{"compound": "Sc3InO6", "space_group": "R-3", "method": "DFT-HSE06", "E_f [eV per atom]": -3.2}
{"compound": "Ca3Ga2Hf2SiO12", "space_group": "I4_1/acd", "method": "DFT-r2SCAN", "E_f [eV per atom]": -3.2}